Calculated properties

GeSiCSn (P6_3mc), neutral vacancy on the C sublattice (VC), relative to the pure elements, supercell of 32 atoms | DFT (r2SCAN) | defect formation energy 0.35 eV
(100)-oriented ordered In0.5Al0.5N surface (Pna2_1), thickness t = 14.4 Å | DFT (PBE) | ionization potential 5.24 eV